Calculated properties

| Crystal | Case | Method | Remark | Result |
|---|---|---|---|---|
| gallium zinc oxide (amorphous, 1 Ga per 2 Zn) | Ga atom (bonded to 4 O at 1.83 to 1.89 Å) (the higher in coupling of 2 such), sample 5, generated by quenching, no defect introduced | r²SCAN with semicore states | such values missed their lab check; a learned potential made the glass | ⁷¹Ga quadrupolar coupling constant C_Q 15.4 MHz |
| reaction AlH3(N(CH3)3)* → AlH3* + N(CH3)3* on Al/Rh-terminated RhAl(110) precovered with 15.8 Rh per nm² | simulation cell of 1.01 nm² in the surface plane | rev-vdW-DF2 | this method missed its lab check on clean surfaces' barriers; only an estimate, as no saddle converged; the clean surface's value is doubtful | transition-state destabilization relative to the clean surface, both energies referenced to the gas (positive = less stable) 0.35 eV |
| Al2O3 on GaN(0001) | O atom (bonded to 2 Al at 1.94 to 1.96 Å and 2 Ga at 2.01 to 2.07 Å; 4.4 Å from the defect's centre; 0.8 Å into the amorphous Al2O3 from the interface at the Ga face (0001) of GaN) at an N vacancy with added 2 F (charge +1; 1.1 Å into the GaN from the interface at the Ga face (0001) of GaN) in a stack | PBEsol ΔSCF on HSE06 geometries | atoms' shifts narrowly missed their lab check; one small model of the interface; the glass has partly ordered; includes a wider rearrangement of the stack | O 1s core-level shift relative to the same atom in the defect-free structure 0.47 eV; O 1s ΔBE, initial-state part (with defect minus without, same atom) 0.73 eV; final-state relaxation contribution to the O 1s BE shift vs. the same atom with no defect -0.26 eV |
| Ge | substitutional Cu impurity (Cu$_\text{Ge}$), at the measured lattice, charge -1, spin 1, about C3v symmetry, nucleus: Ge with 4 Ge at 2.45 to 2.46 Å, 6.15 Å from the atom with the most spin, mean of 6 alike | r²SCAN on HSE06 geometries | the ground state is unsure; probably depends on the cell's size; sensitive to the k-mesh | integrated spin magnetization in the atom's Voronoi volume 0.033 electrons |
| short-circuited W(110)/Pca2_1-Hf$_{0.5}$Zr$_{0.5}$O$_{2}$(001)/W(110) heterostructure | 8 cation layers thick, ordered cation sublattice, bcc W matched to the film's in-plane cell, single-domain model with abrupt interfaces, polarization taken relative to cubic fluorite, Ti-substituted first electrode plane at the top interface, polarization pointing away from that interface | PBEsol on r²SCAN+rVV10 geometries | the same calculation in HSE06 missed its lab check | φ$_{Bn}$ at the interface where P points from the electrode into the film 0.95 eV; n-type Schottky barrier with polarisation pointing towards the interface 1.78 eV; E$_{F}$ − E$_{V}$ at the interface that the polarisation points away from 3.11 eV; hole Schottky barrier height with polarization pointing toward the interface 2.28 eV |
| indium zinc oxide (amorphous, 2 In per 1 Zn) | O atom (bonded to 4 In; 3.66 Å from the defect) at an O vacancy (charge 0; the missing O was bonded to 3 In and 1 Zn; nearest metals In at 2.0 Å, In at 2.1 Å, In at 2.5 Å, Zn at 2.8 Å and In at 3.0 Å) | LAK on r²SCAN geometries | such values missed their lab check; a learned potential made the glass; it may ionize in a larger cell | ¹⁷O QCC (C_Q) 1.58 MHz |
| the reaction Rh(acac)(CO)2* → Rh(CO)2* + acac* on Rh(211) precovered with 11.2 H per nm² | 1.78 nm² cell, acac: acetylacetonate | r²SCAN+rVV10//rev-vdW-DF2 | the same calculation in rev-vdW-DF2 missed its lab check on clean surfaces' barriers; the slab's lower magnetic state isn't used | activation energy (E$_{a}$) relative to the adsorbed reactant state 0.36 eV; apparent activation energy relative to the gas-phase reactant -3.39 eV; transition-state destabilization relative to the clean surface, both energies referenced to the gas (positive = less stable) 1.04 eV |
| Al2O3 on Ga-terminated GaAs(001) | O atom (bonded to 2 Ga at 1.82 to 1.97 Å and 1 Al at 1.84 Å; 1.8 Å from the defect's centre; 0.3 Å into the amorphous Al2O3 from the interface) at a Ga dangling bond (backed by two As and one O) (charge +1; 0.9 Å into the GaAs from the interface) in a stack | HSE06 ΔSCF | atoms' shifts narrowly missed their lab check; one small model of the interface | O 1s core-level shift relative to the same atom in the defect-free structure 0.66 eV |
| H abstraction from HCHO* forming HCO* and H* on Ir(111) functionalized with 3.1 acac per nm² | 1.61 nm² cell, acac: acetylacetonate | r²SCAN+rVV10//rev-vdW-DF2 | the same calculation in rev-vdW-DF2 missed its lab check on clean surfaces' barriers; the layer rearranges into a lower form than its reference; the layer has a lower arrangement that the search missed; the layer rearranges into a higher form than its reference, and a lower one may exist; the search may have missed a lower arrangement of the layer; the saddle is mainly another motion than the bond's breaking | activation barrier for the back reaction starting from separately adsorbed products 0.57 eV |
| gas-phase protolysis WH2Cp2 + HN(CH3)2 → WH(N(CH3)2)Cp2 + H2 | - | PW6B95-D3(BJ)//ωB97X-D3(BJ) | the same calculation in ωB97M-V missed its lab check on transition metals' reaction enthalpies | reaction enthalpy ΔH$_{r}$ (298 K) 35.9 kJ mol⁻¹ |
| H-decorated V_As near the interface between Al$_{2}$O$_{3}$ and cation-terminated In$_{0.5}$Ga$_{0.5}$As(001) | 2.0 Å from interface 1 into the In$_{0.5}$Ga$_{0.5}$As, whose upper (001) face is cation-terminated and abuts Al$_{2}$O$_{3}$ | HISS | one site in one model; includes a wider rearrangement of the stack; the passivant doesn't stay bonded at the defect; its depth differs with its charge; not checked against measurements | binding energy of H relative to a free H atom (positive if bound), charge state +1 before and after binding 1.72 eV; energy released on binding a free H atom when E$_{F}$ lies at the top of the In$_{0.5}$Ga$_{0.5}$As valence band 2.46 eV |
| reaction Ti(CH3)2Cp2(g) + 6 Al(CH3)2Cl(g) + 13/2 H2(g) → Al3Ti(s) + 3 Al(CH3)Cl2(g) + 2 CpH(g) + 11 CH4(g) | - | CCSD(T) with measured sublimation enthalpies and rev-vdW-DF2's formation energy of the solid | - | reaction enthalpy ΔH at T = 298 K -5.55 eV |